[r²SCAN] Ru (ruthenium) (P63/mmc), S at a vacancy trap site, S coordinated by 9 Ru: vibrational energy ħω of S in the fixed host (lowest of three modes) = 16 meV, vibrational energy ħω of S in the fixed host (middle of three modes) = 21 meV, vibrational energy ħω of S in the fixed host (highest of three modes) = 29 meV